Simulation summary

Q: What does PBE give for a neutral vacancy on the O sublattice (v(O)) in scheelite-type lutetium orthovanadate (24-atom supercell)?
A: The total magnetization of the cell is 1.999 μB and the maximum local spin moment is 1.337 μB.

Task: estimate the PBEsol result for a neutral vacancy on the As sublattice (VAs) (next to 3 Al and 1 Ga) in GaAl2PAs2 (space group P3m1, #156) (24-atom supercell) (remark: doubtful: the moment doesn't fit the electron count, so bands are partly filled on this k-mesh).
Answer: total magnetization of the cell 0.824 μB and maximum local spin moment 0.058 μB

Task: estimate the LDA result for Sr-site Ag (AgSr) in cubic strontium fluoride (site fraction 1/8).
Answer: total magnetization of the cell 1 μB and maximum local spin moment 0.562 μB

Task: estimate the PW91 result for S-site As (AsS) in potassium yttrium sulfide (KYS2) (space group R-3m, #166) (doped with 12.5% arsenic).
Answer: total magnetization of the cell 0.931 μB and maximum local spin moment 0.225 μB

Task: estimate the LDA result for I-site S (SI) in bismuth selenoiodide (space group Pnma, #62) (site fraction 1/8).
Answer: total magnetization of the cell 0.996 μB and maximum local spin moment 0.548 μB

Task: estimate the PBE result for a neutral Ga vacancy in 2H-AgGaO2 (space group P63/mmc) (32-atom cell).
Answer: total magnetization of the cell 2.935 μB and maximum local spin moment 0.312 μB

Task: estimate the PBE result for a neutral vacancy on the N sublattice (VN) (next to 3 Ge) in ordered Ge1.5Si1.5N4 (space group P-6, #174) (28-atom supercell).
Answer: total magnetization of the cell 1 μB and maximum local spin moment 0.082 μB

Task: estimate the PBE result for a neutral vacancy on the N sublattice (VN) (next to 6 Sc) in ordered Sc0.75In0.25N (space group P4/mmm, #123) (32-atom supercell) (remark: doubtful).
Answer: total magnetization of the cell 0.397 μB and maximum local spin moment 0.047 μB

Q: What does LDA give for Sc-site Hg in yttrium scandium aluminum oxide YScAl2O6 (space group R3) (1 of 4 replaced)?
A: The total magnetization of the cell is 1 μB and the maximum local spin moment is 0.144 μB.

Task: estimate the HSE06 result for Zr-site Ta (TaZr) in ZrSiC2 (space group P6_3mc, #186) (site fraction 1/8) (remark: doubtful).
Answer: total magnetization of the cell 0.000 μB and maximum local spin moment 0.000 μB

Task: estimate the PBEsol result for a neutral Fe antisite on the Bi site (FeBi) in rhombohedral BFO (30-atom supercell).
Answer: total magnetization of the cell 4.997 μB and maximum local spin moment 3.868 μB

Q: What does PBE give for Mg-site Ga (GaMg) in ordered Mg0.5Zn0.5Se (space group P3m1, #156) (doped with 11.1% gallium) (remark: doubtful)?
A: The total magnetization of the cell is 0.250 μB and the maximum local spin moment is 0.051 μB.

Q: What does LDA give for S-site Cl (ClS) (site 1 of 3) in ordered WS1.5Se0.5 (space group R3m, #160) (site fraction 1/12) (remark: doubtful)?
A: The total magnetization of the cell is 0.001 μB and the maximum local spin moment is 0.000 μB.

Task: estimate the PBEsol result for W substituting for Ta in M'-YTaO4 (space group P2/c) (1 in 4).
Answer: total magnetization of the cell 1 μB

Task: estimate the r²SCAN result for Co-site Mn (MnCo) (site 2 of 3) in Li4Co3OF8 (space group Cm, #8) (site fraction 1/9).
Answer: total magnetization of the cell 27 μB

Q: What does PBEsol give for a neutral Si vacancy in GeSiO4 (space group C2221) (24-atom cell)?
A: The total magnetization of the cell is 4 μB and the maximum local spin moment is 0.797 μB.